| Crystal | System | Functional | Remark | log10 of the rate of passage through the TS in s⁻¹ per free site from the gas-phase reactant at 1 Torr and 25 °C | log10 of the rate of passage through the TS in s⁻¹ per free site from the gas-phase reactant at 1 Torr and 250 °C | log10 of the rate of passage through the TS in s⁻¹ per free site from the gas-phase reactant at 1 Torr and 600 °C | Base-10 logarithm of the first-order rate constant in s⁻¹ for reaction of the adsorbed reactant at 25 °C | Base-10 logarithm of the first-order rate constant in s⁻¹ for reaction of the adsorbed reactant at 250 °C | Base-10 logarithm of the first-order rate constant in s⁻¹ for reaction of the adsorbed reactant at 600 °C |
|---|---|---|---|---|---|---|---|---|---|
| α-cristobalite SiO₂(101) with a surface NH₂ density of 4.9 nm⁻² | etch step (*O)3Si(OH) + H2O(g) → (*O)2Si(OH)2 + *OH (H2O breaking the Si-O back bond), 1.63 nm² surface cell | transition-state theory on HSE06-D3(BJ)//r²SCAN+rVV10 | r2SCAN+rVV10 missed its lab check on barriers; a higher saddle may lie on the way; the surface is metastable, as it has a lower form | -19.2 | -10.2 | -5.3 | -16.4 | -3.9 | 2.8 |